A substitutional W atom in cubic diamond (C) was studied in HSE06, where its distance from the W atom to its nearest neighbour, C (charge -1) equals 1.85 Å and its displacement of the W atom from the lattice site (charge -1) equals 0.01 Å.